formula  symmetry  functional  result
intermetallic La$_{5}$Zn$_{2}$In$_{5}$  C2/m, No. 12  r²SCAN  ρλ along the worst axis 60.3 ×10⁻¹⁶ Ω m²
CuSeF  Pmn2$_{1}$, No. 31  r²SCAN  ρλ along the worst axis 99.5 ×10⁻¹⁶ Ω m²
La3Ni4As4  Immm  r²SCAN  ρλ along the worst axis 92.0 ×10⁻¹⁶ Ω m²
intermetallic Sr$_{2}$Mg$_{3}$In$_{4}$Al  P$\bar{4}$m2, No. 115  r²SCAN  ρλ along the worst axis 53.1 ×10⁻¹⁶ Ω m²
Hf2MoFe3  R-3m  r²SCAN  ρλ along the worst axis 22.0 ×10⁻¹⁶ Ω m²
intermetallic Pd$_{13}$Sn$_{2}$  P$\bar{1}$, No. 2  r²SCAN  ρλ along the worst axis 15.8 ×10⁻¹⁶ Ω m²
intermetallic Ti$_{4}$V$_{3}$Ni$_{5}$  Amm2, No. 38  r²SCAN  ρλ along the worst axis 34.0 ×10⁻¹⁶ Ω m²
Ca$_{2}$Rh$_{3}$Ge (calcium rhodium germanide)  R$\bar{3}$m, No. 166  r²SCAN  ρλ along the worst axis 17.7 ×10⁻¹⁶ Ω m²
intermetallic LaNb$_{6}$Sn$_{6}$  Immm, No. 71  r²SCAN  ρλ along the worst axis 40.2 ×10⁻¹⁶ Ω m²
Ge$_{2}$Te$_{3}$  R$\bar{3}$m, No. 166  r²SCAN+rVV10  ρλ along the worst axis 22.5 ×10⁻¹⁶ Ω m²
intermetallic ErPtAl  Pnma, No. 62  r²SCAN  ρλ along the worst axis 26.3 ×10⁻¹⁶ Ω m²
YbNi$_{2}$Si$_{2}$ (ytterbium nickel silicide)  I4/mmm, No. 139  r²SCAN  ρλ along the worst axis 15.1 ×10⁻¹⁶ Ω m²
intermetallic Ti$_{9}$InGa$_{2}$  P4/mmm, No. 123  r²SCAN  ρλ along the worst axis 19.9 ×10⁻¹⁶ Ω m²
NaTl$_{3}$U$_{2}$S$_{6}$ (sodium thallium uranium sulfide)  C2/m, No. 12  r²SCAN+rVV10  ρλ along the worst axis 652 ×10⁻¹⁶ Ω m²; degree of spin polarization of the current 100 %
Pt2CuAl  P4/mmm  r²SCAN  ρλ along the worst axis 24.5 ×10⁻¹⁶ Ω m²
intermetallic Sc$_{6}$CoGa$_{5}$  Cmmm, No. 65  r²SCAN  ρλ along the worst axis 28.8 ×10⁻¹⁶ Ω m²; degree of spin polarization of the current 20 %